Calculated properties

1. ordered PtSe₀.₅S₀.₅ (P4₂): HSE enthalpy of mixing ΔH_mix from the P42/m end members PtS and PtSe 33.02 meV atom⁻¹